First-principles data

| Crystal | Space group | System | Method | Remark | Result | experiment |
|---|---|---|---|---|---|---|
| (11-20)-oriented NiAgCu4Al2 surface | R3m, rhombohedral | 10.3 Å film | SG4 | - | work function 4.67 eV | - |
| YRhPtSi2 | Cmme, orthorhombic | Zr_Y, 1 in 6 | r2SCAN | - | DOS near EF (about ±0.4 eV) 0.348 states/eV per atom | - |
| MgZrGe2O7 | C2, monoclinic | neutral O_i, 33-atom cell, from the pure elements | r2SCAN | - | formation energy E_f 2.36 eV | - |
| FeIr3 | P4/mmm, tetragonal | W_Fe, 1 in 8 | PBEsol | - | cell parameter a 3.783 Å; c 3.781 Å; average distance from the dopant site to its 12 nearest neighbors 2.686 Å; per-atom volume change ΔV/V0 1.221 % | - |
| cubic perovskite strontium ferrate(IV) | - | - | PBEsol+DMFT | - | largest persistent d-electron local moment in the paramagnet 3.706 Bohr magnetons; largest instantaneous d-shell magnetic moment 3.872 Bohr magnetons | - |
| Bi3AsS3 | P21/m | (010) surface, 8.2 Å film | r2SCAN | - | γ_surf 0.27 J/m^2 | - |
| La3NbBi5 | P63/mcm, hexagonal | - | PBEsol | - | volume per atom 28.6 Å^3/atom | - |
| Cd5ZnS6 | P31m, trigonal | - | HSE06 | - | calculated largest Eg near the Fermi energy 2.319 eV; calculated HOMO-LUMO gap 2.319 eV | - |
| Ba2OHI | C2/m, monoclinic | - | LDA | - | calculated smallest valence-to-conduction band gap at the same k-point 3.262 eV | - |
| cotunnite-type tin dichloride | Pnma, orthorhombic | - | HSE06@PBE | - | calculated largest Eg near the Fermi energy 3.872 eV; calculated HOMO-LUMO gap 3.872 eV | band gap 3.9 eV |
| (100)-oriented K2CdGeO4 surface | I-4, tetragonal | 5.9 Å film | LDA | - | ionisation energy 4.53 eV | - |
| LaAu4Ga3 | P4/mmm | neutral Au interstitial, 32-atom cell, from the pure elements | HSE06 | doubtful: it includes the strain energy of another functional's geometry | formation energy E_f -0.03 eV | - |
| Nb3Te | Pm-3n, cubic | Sc_Nb, 1 in 24 | PBEsol | - | substitution energy E_sub -0.21 eV | - |
| Sc2As | P4/nmm | (101) surface, 13.9 Å film | HISS+SOC | - | calculated band gap 0.00 eV | - |
| niobium(II) sulfide | P3m1, trigonal | Zr_Nb, 1 in 18 | r2SCAN | - | cell parameter a 3.309 Å; c 3.321 Å; average distance from the dopant site to its 6 nearest neighbors 2.560 Å; per-atom volume change ΔV/V0 0.770 % | - |
| (101)-oriented Al8Si surface | I4/mmm, tetragonal | 7.2 Å film | HSE06 | - | work function 4.24 eV | - |
| Sr5Sn3 | Fmmm, orthorhombic | neutral V_Sr (5-fold site), 32-atom cell | HSE06 | doubtful: the moment doesn't fit the electron count, so bands are partly filled on this k-mesh | calculated HOMO-LUMO gap 0.000 eV; total magnetic moment per cell 2.25 Bohr magnetons; maximum local spin moment 0.183 Bohr magnetons | - |
| Ru4IrNiAl4 | P4mm, tetragonal | - | HSE06 | - | calculated band gap 0.00 eV | - |
| Ta5BGe3 | P63/mcm | neutral Ta vacancy (8-fold site), 36-atom cell | PBEsol | - | DOS near EF (about ±0.4 eV) 0.404 states/eV per atom | - |
| ordered Hf0.5Ti0.5Ni | R-3m, rhombohedral | - | r2SCAN+rVV10 | - | DOS near EF (about ±0.2 eV) 0.627 states/eV per atom; average vF 2.490 10⁵ m/s | - |
| (100)-oriented WPtAu surface | P4/nmm, tetragonal | 4.2 Å film | HSEsol | - | work function 4.91 eV | - |
| (100)-oriented Ba2Au2Sn surface | Immm, orthorhombic | 9.5 Å film | HSE06 | - | work function 2.75 eV | - |
| (001)-oriented IrIn2O6 surface | P42/mnm, tetragonal | 4.9 Å film | HSE06 | - | net magnetization 0.33 μB/atom | - |
| Mn3Co4Si | I4/mmm, tetragonal | Zn_Mn (site 1 of 2), 1 in 12 | vdW-DF2 | doubtful: it includes the strain energy of another functional's geometry | substitution energy E_sub 0.61 eV | - |